With r2SCAN, we obtain for the C54 TiSi2(001)/N-terminated TiN(111) coincidence interface containing interstitial C (one solute atom per 1.38 nm², matched at 7:19 surface cells, rotated by 4.2°, TiN strained by -3.1% and -3.6%, with a the shortest axis and c the longest) (remark: not checked against measurements; an idealized interface, with no sites tried inside the TiN; may depend strongly on the coverage; the host has moments that may be an artifact; the conductor would break within itself first; the fracture surfaces are metastable) a free-surface segregation energy from an interstitial site in bulk TiSi2 (negative if bound) (solute on the TiN fracture surface) of -2.18 eV.